Calculated properties

compound	space group	case	functional	remark	result
Al₆NbMo	Cmmm	-	WC	-	density of states within about 0.2 eV of the Fermi level 0.401 states/eV per atom
GeSi₅C₅Sn	P3m1	under biaxial strain of +1.6% in the (0001) plane	DFT (PBEsol)	-	volume 12.8 Å³ per atom
Sn₂Co₂Ni	P-6m2	-	DFT-LDA	not the ground state	density of states within about 0.2 eV of the Fermi level 0.967 states/eV per atom; spin polarisation near the Fermi level -46.98 %; largest spin moment on one atom 0.897 μB
InPt₂Zn	Cmcm	-	SevenNet-0 (machine-learned potential)	-	volume 16.5 Å³ per atom